Computed values

Interstitial Fe in wurtzite GaN (P63mc) (charge +2, spin 2, about Cs symmetry, nucleus: Ga with 4 N at 1.93 to 1.99 Å, 3.91 Å from the atom with the most spin) was studied in DD-PBE0 on HSE06 geometries, where its quadrupole coupling eQVzz/h of ⁶⁹Ga equals 19.3 MHz and its net spin on the atom (in its Voronoi cell) equals 0.016 electrons.